Simulation summary

crystal	symmetry	system	functional	result
BaZn₃In	I4mm	-	HSEsol	density of states within about 0.2 eV of the Fermi level 0.482 states/eV per atom
TiV₂Ru	F4̄3m	6 GPa	DFT-PBEsol	density of states within about 0.2 eV of the Fermi level 1.081 states/eV per atom; mean Fermi velocity 3.986 10⁵ m/s